Formula, System, Method, Remark, Result
α-cristobalite SiO2(101) with 4.9 single silanols per nm², "reaction O-Ru(C5H5)* + H2 → O-RuH* + CpH (co-reactant's ligand exchange; following O-H* + RuCp2 → O-Ru(C5H5)* + CpH; the grafted Ru is bonded to one O and one OH of the surface), 1.63 nm² cell", RPBE//r²SCAN+rVV10, r2SCAN+rVV10 missed its lab check on barriers; a spin crossing wasn't calculated, energy barrier measured from the adsorbed state 1.22 eV; ETS − E(separated reactants) 1.17 eV; reverse activation barrier measured from the adsorbed final state 0.98 eV; overall energy barrier including desorption (largest rise from any state to a later one) 2.52 eV
Si(110) surface with each topmost Si atom bonded to one H atom, "etch step Cl2(g) → Cl (on a further H) + Cl (on the site's own Si and its neighbour Si), with the surface's Si-Si (the named bond) and Si-H parted, which frees HCl (the first reaction of Cl2 near the Si-Si chain bond of (*Si)(*SiH)SiCl2; once the site has reacted with 1 HCl), 1.25 nm² cell", HSE06-D3(BJ)//r²SCAN+rVV10, r2SCAN+rVV10 missed its lab check on barriers; another bond may react more easily, "activation energy Ea with respect to the adsorbed reactant state 0.59 eV; energy of the transition state with respect to the infinitely separated reactants 0.33 eV; backward barrier 1.07 eV; Ea,overall (largest value of later-state energy minus earlier-state energy) 0.59 eV"